Simulation summary

Task: estimate the r2SCAN+U result for NaVTeO6 [Ima2, no. 46].
Answer: net spin moment 0.0 Bohr magnetons per atom

Q: What does DFT-PBE give for BaNiS2 [P4/nmm, no. 129]?
A: The net spin moment is 0.0 Bohr magnetons per atom.

Task: estimate the DFT-r2SCAN result for TbNiBC [P4/nmm, no. 129] (remark: 4f moments left out).
Answer: net spin moment 0.0 Bohr magnetons per atom

Q: What does r2SCAN+rVV10 give for Cs2PtF4 [P4/mmm, no. 123]?
A: The net spin moment is 0.0 Bohr magnetons per atom.

Task: estimate the DFT-r2SCAN result for ZnAc2O4 [Cmce, no. 64].
Answer: net spin moment 0.0 Bohr magnetons per atom

Task: estimate the DFT (LDA) result for NdScTe3 [Cmcm, no. 63] (remark: 4f moments left out).
Answer: net spin moment 0.0 Bohr magnetons per atom

Task: estimate the r2SCAN+rVV10 result for TlCuWS4 [I-4].
Answer: net spin moment 0.0 Bohr magnetons per atom

Q: What does DFT-PBE give for La8In2N5 [Cmmm]?
A: The net spin moment is 0.0 Bohr magnetons per atom.

Q: What does r2SCAN+rVV10 give for Rb2ZrO3 (rubidium metazirconate) [C2/m, no. 12]?
A: The net spin moment is 0.0 Bohr magnetons per atom.

Task: estimate the DFT-HSE06 result for NpO3 (neptunium(VI) oxide) [I4/mcm, no. 140].
Answer: net spin moment 0.0 Bohr magnetons per atom

Q: What does DFT-r2SCAN give for TaMoN [P4/nmm, no. 129]?
A: The net spin moment is 0.0 Bohr magnetons per atom.

Q: What does DFT-r2SCAN give for ZrIr2Zn [Fm-3m, no. 225]?
A: The net spin moment is 0.0 Bohr magnetons per atom.

Task: estimate the DFT-r2SCAN result for MgTa2O6 (magnesium ditantalate) [P-31m, no. 162].
Answer: net spin moment 0.0 Bohr magnetons per atom

Q: What does r2SCAN+rVV10 give for K2BaO2 [P-4m2]?
A: The net spin moment is 0.0 Bohr magnetons per atom.

Q: What does vdW-DF-cx give for I-copper tungsten selenide?
A: The net spin moment is 0.0 Bohr magnetons per atom.

Q: What does DFT-r2SCAN give for V5Si3 (pentavanadium trisilicide) [P63/mcm, no. 193]?
A: The net spin moment is 0.5 Bohr magnetons per atom.

Q: What does r2SCAN+rVV10 give for HfAsTe [Immm, no. 71]?
A: The net spin moment is 0.0 Bohr magnetons per atom.

Task: estimate the r2SCAN+rVV10 result for NaCaScBr6 [Cc, no. 9].
Answer: net spin moment 0.0 Bohr magnetons per atom

Task: estimate the DFT-r2SCAN result for PdPtSi [Pnma, no. 62].
Answer: net spin moment 0.0 Bohr magnetons per atom

Task: estimate the BEEF-vdW result for Sc4MgNi2Pd2 [I4/mmm, no. 139].
Answer: net spin moment 0.0 Bohr magnetons per atom

Task: estimate the DFT-r2SCAN result for SrPt [P63/mmc, no. 194].
Answer: net spin moment 0.0 Bohr magnetons per atom

Q: What does DFT-r2SCAN give for Pd9B [Cm, no. 8] (remark: the magnetic order is undecided)?
A: The net spin moment is 0.1 Bohr magnetons per atom.

Task: estimate the r2SCAN+rVV10 result for Ba4BeZnP4 [I222, no. 23].
Answer: net spin moment 0.0 Bohr magnetons per atom

Q: What does DFT-r2SCAN give for Ca3Pd4Si4 [I4/mmm]?
A: The net spin moment is 0.0 Bohr magnetons per atom.

Q: What does DFT-r2SCAN give for DyRhSn [P-62m, no. 189] (remark: 4f moments left out)?
A: The net spin moment is 0.0 Bohr magnetons per atom.

Q: What does vdW-DF-cx give for SrSeCl [P21/c, no. 14]?
A: The net spin moment is 0.0 Bohr magnetons per atom.

Q: What does DFT-r2SCAN give for ScMg2 [I4/mmm, no. 139]?
A: The net spin moment is 0.0 Bohr magnetons per atom.

Q: What does DFT-r2SCAN give for SrLaAl6 [Amm2, no. 38]?
A: The net spin moment is 0.0 Bohr magnetons per atom.

Task: estimate the DFT-r2SCAN result for TiW2Os3N2 [P-3m1, no. 164].
Answer: net spin moment 0.0 Bohr magnetons per atom

Task: estimate the DFT-r2SCAN result for Hf2PdAg2 [I4/mmm] (remark: the magnetic order is undecided).
Answer: net spin moment 0.2 Bohr magnetons per atom

Task: estimate the DFT-r2SCAN result for YBe2 [P6/mmm].
Answer: net spin moment 0.0 Bohr magnetons per atom

Task: estimate the DFT-r2SCAN result for MoTeO6 [R-3, no. 148].
Answer: net spin moment 0.0 Bohr magnetons per atom